First-principles data

Crystal, Symmetry, Functional, E_f [eV/atom]
Pb3BeS4, "P-43m, no. 215", TPSS, -0.40